1. Hf2Sn intermetallic (C2/m), (111) facet: r²SCAN surface energy 1.50 J/m²
2. NaLa2SbO6(011) (P21/c): r²SCAN surface energy 1.03 J/m²